Calculated properties

Crystal & Symmetry & Case & Functional & Result \\
\hline
ullmannite nickel antimony sulfide & - & Cl$_{S}$ center, 1-in-8 replacement & PET-MAD-S 1.6 (machine-learned potential) & substitution energy 0.39 eV \\
orthorhombic ordered Ta$_{0.25}$Nb$_{0.75}$O$_{2}$ & Cmmm & (100) facet, film 10.4 angstroms in thickness & PBEsol & density of states within about 0.2 eV of the Fermi level 0.367 states/eV per atom \\